First-principles data

Compound	System	Method	Remark	¹⁷O C_Q [MHz]
amorphous phase of InGaZnO4 (3 K/ps quench)	O atom (bonded to 2 Ga and 1 Zn; 2.77 Å from the defect) at an O vacancy holding one H (charge +1; as H on metal; the missing O was bonded to 3 In and 1 Zn; nearest metals Zn at 2.0 Å, In at 2.0 Å, In at 2.7 Å, In at 3.1 Å and Ga at 3.3 Å)	HSE06 on r²SCAN geometries	such values missed their lab check; a learned potential made the glass	2.87